Task: estimate the RPBE result for diffusion of the pair of substitutional In and a vacancy on Al sites along the Σ5 (210)[001] symmetric tilt grain boundary in L12 Al3Sc (remark: not checked against measurements).
Answer: segregation energy relative to the same defect in bulk Al3Sc (negative = favourable) -1.17 eV